Calculated properties

According to HSE06 on r²SCAN geometries, the 102 O atoms in amorphous In-Ga-Zn oxide (In:Ga:Zn = 1:4:1) (defect-free, quenched sample 5) (remark: such values missed their lab check; a learned potential made the glass) has a mean absolute ¹⁷O NQCC (C_Q) over all O nuclei of 4.85 MHz, a mean absolute ¹⁷O quadrupolar coupling constant C_Q over the 78 sites coordinated by 3 metal atoms of 5.38 MHz and a mean absolute ¹⁷O quadrupolar coupling constant C_Q over the 24 sites coordinated by 4 metal atoms of 3.09 MHz.
At the r2SCAN level, an O atom (bonded to 2 In, 1 Ga and 1 Zn; 3.59 Å from the defect) at interstitial H (charge -1; as a hydroxyl; nearest metals Zn at 2.5 Å, Zn at 2.6 Å, Zn at 2.6 Å, Zn at 2.6 Å and In at 2.7 Å) in amorphous multicomponent oxide with In, Ga and Zn cations in a mole ratio of 1:1:2 (remark: not checked against measurements; a learned potential made the glass; it may ionize in a larger cell; metals trap two of the electrons, and in HSE06 such forms are almost never as stable as charge +1; includes a lasting rearrangement of the glass; without the cell's charged background, about 0.2 eV higher per unit of positive charge; with the core hole its sign may differ) shows an initial-state O 1s binding energy relative to the average for oxygen in the defect-free film of -0.17 eV and an initial-state oxygen 1s core-electron binding energy minus that of the same atom without the defect of 0.09 eV.